DFT results

Task: estimate the r2SCAN meta-GGA result for a tin-for-gallium substitution in ordered In0.5Ga0.5N (R3m, no. 160) (1 in every 7 substituted).
Answer: substitution energy E_sub 1.65 eV